Simulation summary

Tin replacing thallium in Na2TlFeO4 [P2/m, #10] (1 out of 4) was studied in r2SCAN+rVV10 (remark: doubtful), where its total magnetization of the cell equals 0.000 μB and its maximum site-projected spin moment equals 3.959 μB.